Computed values

With HSE06, we obtain for CoFeMnSn (Pmmm) (in the unit cell of MnCoRuSn) (remark: doubtful; without LO-TO splitting) a top optical phonon of 266 cm-1.
With HSEsol, we obtain for CaGaLaPd (F-43m) a density of states within about 0.2 eV of the Fermi level of 0.579 states/eV per atom, a mean Fermi velocity of 5.079 10⁵ m/s, a shear modulus (Hill average) of 19.19 GPa, a Young's modulus (Hill average) of 52.07 GPa, an elastic constant C11 of 76.87 GPa and an elastic constant C12 of 52.33 GPa.
With HSE06+D3(BJ), we obtain for AsCaMn (P4/nmm) (in the unit cell of BaMnAs) (remark: doubtful: it relaxed to a cell whose proportions differ from the given one's by over 8%) a calculated band gap of 0.00 eV.
With PBEsol, we obtain for Al5PAs3Sb (R3m) (remark: doubtful) a mean electronic relative permittivity of 9.850, a mean lattice thermal conductivity at 300 K of 26.25 W/(m K), a lattice thermal conductivity across the c axis at 300 K of 31.72 W/(m K), a lattice thermal conductivity along the c axis at 300 K of 15.33 W/(m K), a mean lattice thermal conductivity at 300 K with a single isotope of each element of 26.40 W/(m K) and a long-wavelength refractive index (mean over directions) of 3.139.
With LDA, we obtain for Ta4Pt (Fmmm) a density of states within about 0.4 eV of the Fermi level of 1.008 states/eV per atom.
With LDA, we obtain for Al2AsIn2PSb2 (C2) a volume of 26.9 Å³/atom.
Calculations on AsBiCa4Mg2Sb2 (Pm) with r²SCAN (remark: without LO-TO splitting) yield a top optical phonon of 296 cm-1.
Calculations on Ge3Si2 (C2/m) with SOGGA (remark: doubtful: it includes the strain energy of another functional's geometry) yield an energy of formation of 0.01 eV/atom.
Calculations on Al3As4In (Pmm2) with r²SCAN yield a calculated band gap of 1.70 eV.
With PBEsol+D3(BJ), we obtain for HgLiNaSe4Si (I-4) an energy of formation of -0.62 eV/atom.
Calculations on Mg5Se2Te3 (I-4m2) (+1.6% [001] uniaxial strain) with HSE06 yield a calculated band gap of 2.98 eV.
With DD-r2SCANH, we obtain for Al3As6Ga4P (R3m) (-3% [0001] uniaxial strain) a calculated band gap of 1.67 eV.
Calculations on Mg3RuSc4 (P4/mmm) with SevenNet-0 (machine-learned potential) (remark: doubtful: it relaxed to a cell whose proportions differ from the given one's by over 8%) yield a volume of 21.6 Å³/atom.
With PBEsol+DMFT, we obtain for NiTa2V (P4/mmm) a largest lasting moment of a d shell in the paramagnet of 0.225 μB, a largest instantaneous moment of a d shell of 1.808 μB and a mass enhancement of the quasiparticles of 1.185.
Calculations on CaNaSb (F-43m) (in the unit cell of NaCaAs) with LDA (VWN) yield a calculated smallest direct gap of 1.762 eV.
Calculations on Ge3S2Se3Sn2 (R3m) (at 0.5 GPa) with LDA yield a volume of 21.9 Å³/atom.